Formula  Case  Theory  Remark  Result
amorphous HfO2 with 6.7 OH per nm²  reaction [C2H5S2]* + HfCl4 → Cl* + [C2H5S2]HfCl3 at a full inhibitor layer of 1,2-ethanedithiol (bound by ethanedithiol + OH* → C2H5S2* + H2O; 3.3 per nm²), 1.19 nm² cell, gas at 10 Pa  transition-state theory on ωB97M-V//r2SCAN+rVV10  not checked against measurements; an unconfirmed saddle; one patch of a glass that a learned potential made; the separated products may be too high; with estimated vibrations  log10 of the net rate per site in s⁻¹, ignoring competing reactions (150 °C) 4.0; log10 of the net rate per site in s⁻¹, ignoring competing reactions (250 °C) 4.1; log10 of the net rate per site in s⁻¹, ignoring competing reactions (350 °C) 4.0
θ-TaN(0001) (full NH layer at the lattice positions of the next N)  reaction N-H* + MoO2Cl2 → N-MoOCl2(OH)*, 10 Pa gas pressure, 0.89 nm² cell  transition-state theory on rev-vdW-DF2//r2SCAN+rVV10  this method missed its lab check on sticking probabilities; crowded by its periodic images; its electronic state is in doubt; the adsorbed molecule is an ion  Arrhenius activation energy of the reaction from the adsorbed state (250 °C) 1.00 eV; log10 of the rate constant of the reaction from the adsorbed state in s⁻¹ (250 °C) 2.3; log10 of the forward rate per site in s⁻¹, ignoring the reverse reaction (250 °C) -4.0
clean (0001) surface of ruthenium  reaction C4H7O2* + H2O → nPrCOOH + OH* at a full inhibitor layer of butanoic acid (bound by nPrCOOH → C4H7O2* + ½ H2; 6.3 per nm²), 1.57 nm² surface unit cell  optB88-vdW//r2SCAN+rVV10  r2SCAN+rVV10 missed its lab check on layers' densities and losses  reaction energy (from the separated reactants to the adsorbed products) 0.29 eV; reaction energy (from the separated reactants to the separated products) 1.53 eV; desorption energy of the gaseous product 1.24 eV
clean (110) surface of tungsten  reaction ZrCp(NMe2)3 → C11H22N3Zr* + H* (by C-H scission; ZrCp(NMe2)3 = (cyclopentadienyl)tris(dimethylamido)zirconium) at a full inhibitor layer of (dimethylamino)trimethylsilane (bound by SiMe3(NMe2) → SiC5H14N* + ½ H2; 2.0 per nm²), less one molecule per cell,, 1.48 nm² surface unit cell  r2SCAN+rVV10  not checked against measurements; an unconfirmed saddle  transition-state energy (relative to the separated reactants) -1.86 eV; activation barrier (from the adsorbed state) 0.30 eV; shift of the transition-state energy by the inhibitor (inhibited less uninhibited surface, each at its best site) 1.66 eV
amorphous MoO3 with 4.1 OH per nm² (a model of molybdenum's native oxide), carrying the product of O-H* + Ru(EtCp)(dmpd) → O-Ru(EtCp)* + Hdmpd  reaction Ru(EtCp)* + H2 → RuH(EtCp)* + H* (with that H on an atom that held the fragment), 10 Pa gas pressure, 1.46 nm² cell  transition-state theory on rev-vdW-DF2//r2SCAN+rVV10  not checked against measurements; from a constrained structure, not a true saddle; one patch of a glass that a learned potential made; the precursor's own reaction is doubtful; the product can fall back, so it assumes a further step that takes 1 s; with estimated vibrations  log10 of the net rate per site in s⁻¹, ignoring competing reactions (150 °C) -9.8; log10 of the net rate per site in s⁻¹, ignoring competing reactions (250 °C) -9.9; log10 of the net rate per site in s⁻¹, ignoring competing reactions (350 °C) -9.9; log10 of the net rate per site in s⁻¹, ignoring competing reactions (450 °C) -10.0
a-Al2O3 (7.2 OH/nm²)  MoCl5 adsorbed on a full inhibitor layer of 1,2-ethanedithiol (bound by ethanedithiol + OH* → C2H5S2* + H2O; 2.7 per nm²), 1.11 nm² surface unit cell  optB88-vdW//r2SCAN+rVV10  not checked against measurements; one patch of a glass that a learned potential made; the reference layer relaxed to a lower form; the slab has a lower form  molecular adsorption energy (negative if bound) -1.46 eV
disordered RuO2 layer on Ru(0001), with 3.8 OH per nm² (a model of ruthenium's native oxide)  tricarbonyl(trimethylenemethane)ruthenium adsorbed on a full inhibitor layer of acetylacetone (enol) (bound by Hacac + OH* → C5H7O2* + H2O; 2.5 per nm²), less one molecule per cell,, 1.57 nm² cell  r2SCAN+rVV10  not checked against measurements; one patch of a glass that a learned potential made  molecular adsorption energy (negative if bound) -0.89 eV
(2×1)-reconstructed Si(100) with each dimer capped by one NH2 and one H (NH2 groups all on the same side of the row)  reaction N-H* + MoOCl4 → N-MoOCl3* + HCl, 10 Pa gas pressure, 1.18 nm² cell  transition-state theory on HSE06-D3(BJ)//r2SCAN+rVV10  r2SCAN+rVV10 missed its lab check on sticking probabilities; the adsorbed by-product has given its proton to another atom; the path was followed in a higher electronic state  log10 of the reverse rate constant in s⁻¹ (250 °C) 3.2
amorphous SiO2 with 4.1 OH per nm²  reaction [C8H17O3P]H* + HfCl4 → [C8H17O3P]HfCl3* + HCl at a full inhibitor layer of octylphosphonic acid (bound by OctPO3H2 + OH* → PC8H18O3* + H2O; 4.1 per nm²), less one molecule per cell,, 1.45 nm² cell  r2SCAN+rVV10  not checked against measurements; a higher saddle may lie on the way; from a constrained structure, not a true saddle; one patch of a glass that a learned potential made; the products lie above the transition state; the reference layer relaxed to a lower form; the slab has a lower form  transition-state energy (relative to the separated reactants) -0.33 eV
bare tetragonal W2N(001), of the β-Mo2N type versus methylated amorphous SiO2 (a model of SiOCH), with 2.8 Si-CH3 and 1.4 OH per nm²  initial uptake of bis(ethylcyclopentadienyl)ruthenium with no inhibitor, precursor supplied at 10 Pa  transition-state theory on optB88-vdW//r2SCAN+rVV10 (no better than guessing on published processes)  r2SCAN+rVV10 missed its lab check on sticking probabilities; first steps on ideal surfaces, not a film's selectivity; one patch of a glass that a learned potential made; the limits are for a further step that takes 1 s or no time; the slab has a lower form; the slab may have a lower form; this approach missed its lab check on selectivity; uptake on SiOCH may be too high; uptake on W2N(001) may be too high  lower limit of log10 of the uptake rate on W2N(001) over that on SiOCH (150 °C) 14.4; upper limit of log10 of the uptake rate on W2N(001) over that on SiOCH (150 °C) 18.1
H-covered Co(0001) (1 ML, fcc sites)  reaction Ru(EtCp)2 → Ru(EtCp)* + EtCp* (Ru(EtCp)2 = bis(ethylcyclopentadienyl)ruthenium), 0.84 nm² surface unit cell  r2SCAN+rVV10  an unconfirmed saddle  Bader charge of the reacting Co atom at the transition state 0.29 e; Bader charge of the reacting Ru atom at the transition state 0.66 e
a-Ta2O5 (4.7 OH/nm²)  H2 adsorbed on a full inhibitor layer of ethanol (bound by EtOH + OH* → C2H5O* + H2O; 4.7 per nm²), 1.27 nm² surface unit cell  HSE06-D3(BJ)//r2SCAN+rVV10  r2SCAN+rVV10 missed its lab check on layers' densities and losses; one patch of a glass that a learned potential made; the slab has a lower form  molecular adsorption energy (negative if bound) -0.10 eV
clean TiN(100) surface  reaction RuCpEt(CO)2 → Ru(C5H5)(CO)2* + Et* (RuCpEt(CO)2 = dicarbonyl(cyclopentadienyl)(ethyl)ruthenium) at a full inhibitor layer of butanethiol (bound by BuSH → C4H9S* + ½ H2; 5.6 per nm²), 1.78 nm² surface unit cell  rev-vdW-DF2//r2SCAN+rVV10  not checked against measurements; from a constrained structure, not a true saddle; its electronic state is in doubt; the reference layer relaxed to a lower form  activation barrier (from the adsorbed state) 5.78 eV
amorphous TiO2 with 4.1 OH per nm², carrying the product of O-H* + MoCp2H2 → O-MoH(C5H5)2* + H2  H2 adsorbed, 1.46 nm² cell  HSE06-D3(BJ)//r2SCAN+rVV10  not checked against measurements; one patch of a glass that a learned potential made  molecular adsorption energy (negative if bound) -0.11 eV
clean (110) surface of copper  reaction [C6H6N]* + MoCl5 → Cl* + [C6H6N]MoCl4* at a full inhibitor layer of aniline (bound by aniline → C6H6N* + ½ H2; 3.7 per nm²), 1.08 nm² surface unit cell  r2SCAN+rVV10  not checked against measurements; a lower path may exist; an unconfirmed saddle  transition-state energy (relative to the separated reactants) -1.05 eV
clean (111) surface of platinum  reaction [C4H7O]* + Hf(NMe2)4 → NMe2* + [C4H7O]Hf(NMe2)3* (Hf(NMe2)4 = tetrakis(dimethylamido)hafnium) at a full inhibitor layer of butanal (bound by butanal → C4H7O* + ½ H2; 5.4 per nm²), 1.67 nm² surface unit cell  rev-vdW-DF2//r2SCAN+rVV10  not checked against measurements; a structure isn't fully relaxed; from a constrained structure, not a true saddle; the reference layer relaxed to a lower form  transition-state energy (relative to the separated reactants) 2.95 eV; activation barrier (from the adsorbed state) 3.48 eV
clean (110) surface of molybdenum  reaction Si(OH)(OtBu)3 → Si(OH)(OtBu)2* + OtBu* (Si(OH)(OtBu)3 = tris(tert-butoxy)(hydroxy)silane) at a full inhibitor layer of aniline (bound by aniline → C6H6N* + ½ H2; 2.6 per nm²), 1.54 nm² surface unit cell  rev-vdW-DF2//r2SCAN+rVV10  not checked against measurements; from a constrained structure, not a true saddle  transition-state energy (relative to the separated reactants) 4.20 eV; activation barrier (from the adsorbed state) 5.04 eV; shift of the transition-state energy by the inhibitor (inhibited less uninhibited surface, each at its best site) 5.61 eV
wurtzite CoO(0001) with 5.7 bridging OH per nm² (a model of cobalt's native oxide)  reaction O-H* + Ru(EtCp)2 → O-Ru(EtCp)* + EtCpH (Ru(EtCp)2 = bis(ethylcyclopentadienyl)ruthenium) at a full inhibitor layer of butylphosphonic acid (bound by BuPO3H2 → PC4H10O3* + H*; 2.8 per nm²), 1.40 nm² cell  r2SCAN+rVV10  not checked against measurements; an unconfirmed saddle  transition-state energy (relative to the separated reactants) 3.35 eV; activation barrier (from the adsorbed state) 4.34 eV; shift of the transition-state energy by the inhibitor (inhibited less uninhibited surface, each at its best site) 2.52 eV
amorphous Si3N4 with 4.3 NH2 and 4.3 NH per 100 Å² of surface  Mo(CO)6 adsorbed on a full inhibitor layer of octylphosphonic acid (bound by OctPO3H2 + NH2* → PC8H18O3* + NH3; 4.3 per nm²), 1.16 nm² surface unit cell  rev-vdW-DF2//r2SCAN+rVV10  not checked against measurements; one patch of a glass that a learned potential made; the slab has a lower form  molecular adsorption energy (negative if bound) -0.39 eV
clean (111) surface of iridium  inhibitor layer of butanethiol (bound by BuSH → C4H9S* + ½ H2), 1.59 nm² surface unit cell  RPBE//r2SCAN+rVV10  r2SCAN+rVV10 missed its lab check on layers' densities and losses  reaction energy per added molecule (from 0 to 0.6 per nm²) -0.77 eV
hydroxylated (0001) face of hexagonal wurtzite ZnO with OH in bridging positions at 5.6 groups per nm²  reaction [C6H6N]* + MoCl5 → Cl* + [C6H6N]MoCl4 at a full inhibitor layer of aniline (bound by aniline + OH* → C6H6N* + H2O; 4.9 per nm²), less one molecule per cell,, 10 Pa gas pressure, 1.44 nm² cell  transition-state theory on optB88-vdW//r2SCAN+rVV10  not checked against measurements; from a constrained structure, not a true saddle; the adsorbed precursor is ionized, so this holds only at about one per cell; the polar slab has an unscreened field; the reference layer relaxed to a lower form; with estimated vibrations  Arrhenius activation energy of the reaction from the adsorbed state (400 °C) 1.72 eV; log10 of the rate constant of the reaction from the adsorbed state in s⁻¹ (400 °C) -0.8
hydroxylated monoclinic ZrO2 (-111) surface with a bridging OH density of 4.5 nm⁻²  reaction O-H* + Zr(NMe2)4 → O-Zr(NMe2)3* + HNMe2 (Zr(NMe2)4 = tetrakis(dimethylamido)zirconium) at a full inhibitor layer of acetylacetone (enol) (bound by Hacac + OH* → C5H7O2* + H2O; 3.0 per nm²), 1.33 nm² surface unit cell  ωB97M-V//r2SCAN+rVV10  not checked against measurements; the inhibitors move aside, over an unknown barrier  transition-state energy (relative to the separated reactants) 1.89 eV; activation barrier (from the adsorbed state) 2.65 eV; shift of the transition-state energy by the inhibitor (inhibited less uninhibited surface, each at its best site) 4.60 eV; reaction energy (from the separated reactants to the adsorbed products) 1.68 eV; reaction energy (from the separated reactants to the separated products) 0.80 eV